Computed values

formula	space group	case	theory	remark	result
MgNi	Pm-3m, no. 221	-	PBEsol	doubtful	mean Fermi velocity 4.153 10⁵ m/s
AlGaInSb$_3$	Cm, no. 8	57% unlike-species pairs, Cm ordering	PET-OMat-S (machine-learned potential)	-	bulk modulus 42 GPa
GaYCu$_2$S$_4$	I-4, no. 82	-	LDA	without LO-TO splitting	highest zone-center phonon frequency 356 cm-1
Sn$_3$S$_2$Se$_4$	-	2D sheet, biaxially strained in plane by +0.8%	PBEsol	doubtful	ionization energy 6.04 eV
thortveitite (Sc$_2$Si$_2$O$_7$)	C2/m, no. 12	-	PBEsol	-	hole mass (harmonic mean over directions) 3.175 m_e
VSe2	-	sheet, +0.8% biaxial strain in its plane	PBEsol	not the ground state	computed band gap 0.00 eV
CuSbOSe	R3m, no. 160	-	PBEsol	-	hole mass (harmonic mean over directions) 0.435 m_e
Co$_4$Ti$_5$Sb$_4$	R3m, no. 160	-	PBE	-	lattice constant a 4.248 Å; lattice constant c 41.84 Å
Sn$_2$Cu$_3$Au$_3$	Amm2, no. 38	uniaxial [100] strain of +4.5%	PBEsol	-	density of states within about 0.2 eV of the Fermi level 0.277 states/eV per atom; uniaxial stress, positive in tension 1.597 GPa
Cu$_3$Ir	Cmmm, no. 65	at p = 4 GPa	vdW-DF-cx	-	density of states within about 0.2 eV of the Fermi level 0.544 states/eV per atom; mean Fermi velocity 5.188 10⁵ m/s
ScBN$_2$	Pmm2, no. 25	with the lattice vectors of AlBN$_2$	rev-vdW-DF2	-	mean distance to the nearest neighbour 1.515 Å; mean distance from the Sc site to its 3 nearest neighbours 1.851 Å
HfGeO$_4$	P-42$_1$m, no. 113	+2.4% biaxial strain parallel to (001)	MACE-MPA-0 (machine-learned potential)	-	energy relative to the unstrained cell 11.71 meV/atom; mean in-plane stress, positive in tension 6.770 GPa